Computed values

- YAl3N4 (C2/m), (100) surface, 4.9 Å film: MACE-MPA-0 (machine-learned potential) specific surface energy 1.90 J/m2